Ta$_{4}$ReSi$_{3}$ (I4/mcm); GGA-PBEsol; bulk modulus: 245 GPa
Ba$_{2}$CdSe$_{3}$ (Pnma); r²SCAN+rVV10; bulk modulus: 41 GPa
CaPt$_{3}$O$_{7}$ (R-3); r²SCAN; bulk modulus: 89 GPa
CaB$_{2}$C$_{16}$ (C2/m); r²SCAN; bulk modulus: 111 GPa
TaMoCN (P3m1); r²SCAN; bulk modulus: 357 GPa
Zr$_{3}$TiTa$_{16}$N$_{24}$ (P312); r²SCAN; bulk modulus: 294 GPa
HgSnF$_{6}$ (P-1); r²SCAN; bulk modulus: 51 GPa
ScCr(BO3)2 (R-3); r²SCAN; bulk modulus: 194 GPa